DFT results

Q: What does HISS give for an In dangling bond (backed by two As and two O) with Si in place of the In near the interface of Al2O3 on In-terminated InAs(001) (1.0 Å into the InAs from interface 1, its upper cation-terminated (001) face against Al₂O₃) (remark: one site in one model; shallow levels aren't counted)?
A: The stable charge from the valence band maximum to the conduction band minimum of InAs is 2 e.